Calculated properties

compound  space group  system  functional  calculated smallest direct gap [eV]
ScAl2N3  I-4m2  -1.5% uniaxial strain along [110]  HSE06  3.641
rosiaite-type PbSb<sub>2</sub>O<sub>6</sub>  -  at 12 GPa  LDA (VWN)  2.201